## HCl-covered Ge(110):H (one H atop each top-layer Ge atom, 2.9 adsorbed HCl per nm²), reaction HCl(g) → HCl(surface, split or whole), 1.36 nm² cell
rev-vdW-DF2//r2SCAN+rVV10 results
remark: r2SCAN+rVV10 missed its lab check on metals; a rebuilt layer, which a real surface needn't reach
cumulative average reaction energy up to this coverage, starting from zero: -0.25 eV
mean reaction energy between 2.2 nm⁻² and this coverage: -0.05 eV

## initially bare 4H-SiC(11-20), after adsorbing 11.2 HF per nm², reaction HF(g) → HF(surface, split or whole), 1.07 nm² cell
r2SCAN+rVV10 results
remark: this method missed its lab check on metals; a rebuilt layer, which a real surface needn't reach
cumulative average reaction energy up to this coverage, starting from zero: -3.17 eV
mean reaction energy between 7.5 nm⁻² and this coverage: -1.32 eV